{"formula": "monoclinic Na2(NO3)Cl", "sg": "P2/c, #13", "xc": "r2SCAN+rVV10", "bulk modulus [GPa]": 29}
{"formula": "tetragonal Pb2ThS4", "sg": "I-42d, #122", "xc": "r2SCAN+rVV10", "volume per atom [Å^3/atom]": 23.8}
{"formula": "PrP", "sg": "Fm-3m", "xc": "r2SCAN+rVV10", "remark": "4f moments left out", "total magnetic moment per atom [Bohr magnetons per atom]": 0.00}
{"formula": "trigonal TlPb2Nb3O10", "sg": "P3m1, #156", "xc": "r2SCAN meta-GGA", "m*_DOS,e [mₑ]": 0.92, "minimum directional electron effective mass [mₑ]": 0.57, "largest principal value of the conduction-band effective mass tensor [mₑ]": 10.74, "splitting between the lowest and next conduction bands at the conduction band minimum [eV]": 0.42, "DOS effective mass m_d* for holes [mₑ]": 14.18, "lowest hole effective mass in any crystal direction [mₑ]": 28.20}